Crystal & Case & Theory & Remark & Result \\
\hline
ZnO (P63mc) with V on 2.78% of the Zn sites (1.2×10²¹ cm⁻³) & periodic array of neutral dopants, at the undoped r2SCAN lattice, no spin-orbit coupling & LAK on r2SCAN geometries & not checked against measurements & E_F − E_C 1.140 eV \\
iodine-doped ZnSe (F-43m) with a dopant concentration of 6.9×10²⁰ atoms/cm³ (3.12% of the selenium replaced) & neutral dopants on a regular lattice, r2SCAN cell of the dopant-free crystal, SOC off & HSE06 on r2SCAN geometries & not checked against measurements; the sampled k-points may miss some valleys & E_F relative to the CB edge (undoped host, equal number of excess electrons, jellium countercharge) 1.217 eV \\
α-Ga2O3 (R-3c) with Zr on 6.25% of the Ga sites (2.6×10²¹ cm⁻³) & periodic array of neutral dopants, at the undoped r2SCAN lattice, no spin-orbit coupling & HSE06 on r2SCAN geometries & not checked against measurements & ε_F − ε_c for rigid undoped-host bands at matched electron concentration 1.841 eV; N(E_F) of the undoped host with rigid bands filled to the same electron concentration 2.9e+21 per eV per cm³ \\
W_Sn-doped Zn2SnO4 (P4122) at 6.25% Sn-site occupancy, 7.7×10²⁰ cm⁻³ & neutral dopants on a regular lattice, r2SCAN cell of the dopant-free crystal, SOC off & LAK on r2SCAN geometries & not checked against measurements; dopant states pin the Fermi level, so the carrier count is an estimate & E_F − E_C 0.804 eV \\
I-doped InGaZnO4 (R3m, 1.56% of O sites, 7.7×10²⁰ cm⁻³) & Ga/Zn layer-ordered crystal, charge-neutral dopants repeated periodically, Ga_1Zn_3-coordinated site, cell at the pristine-host r2SCAN lattice, spin-orbit omitted & r2SCAN & not checked against measurements & ε_F − ε_c for rigid undoped-host bands at matched electron concentration 1.000 eV; N(E_F) of the undoped host with rigid bands filled to the same electron concentration 1.5e+21 per eV per cm³ \\
chlorine-doped ZnTe (F-43m) with a dopant concentration of 2.8×10²⁰ atoms/cm³ (1.56% of the tellurium replaced) & neutral dopants in a periodic supercell, lattice constants fixed at the undoped r2SCAN+rVV10 values, without SOC & LAK on r2SCAN geometries & not checked against measurements; the sampled k-points may miss some valleys & E_F relative to the CB edge (undoped host, equal number of excess electrons, jellium countercharge) 0.395 eV \\
P63mc 4H-SiC with 0.781% substitution of C by Sb (3.8×10²⁰ cm⁻³) & neutral dopant in a periodic supercell, hexagonal site with 4 Si neighbors, undoped r2SCAN lattice parameters, 3m site symmetry, without SOC & r2SCAN & not checked against measurements; another form is close in energy, and other methods may prefer it & ε_F − ε_c for rigid undoped-host bands at matched electron concentration 0.212 eV; N(E_F) of the undoped host with rigid bands filled to the same electron concentration 4e+21 per eV per cm³ \\
α-Ga2O3 (R-3c) with Zr on 3.12% of the Ga sites (1.3×10²¹ cm⁻³) & periodic array of neutral dopants, at the undoped r2SCAN lattice, no spin-orbit coupling & LAK on r2SCAN geometries & not checked against measurements & ε_F − ε_c for rigid undoped-host bands at matched electron concentration 1.258 eV; N(E_F) of the undoped host with rigid bands filled to the same electron concentration 2e+21 per eV per cm³ \\